Simulation summary

MACE-MPA-0+D3(BJ) (machine-learned potential) gives SC16 gallium arsenide (under biaxial strain of +3% in the (111) plane) a strain energy per atom of 13.07 meV atom⁻¹ and a mean in-plane normal stress in the tension-positive convention of 3.159 GPa.

SevenNet-l3i5 (machine-learned potential) predicts that EuGaAl3 (I-4m2) (-2% biaxial strain in the (001) plane) has a strain energy per atom of 3.774 meV atom⁻¹ and a mean in-plane normal stress in the tension-positive convention of -1.440 GPa.